[DFT-r2SCAN] Co6Mn5Si (#71): formation energy = -0.24 eV per atom
[DFT-r2SCAN] RhV3 (#71): formation energy = -0.29 eV per atom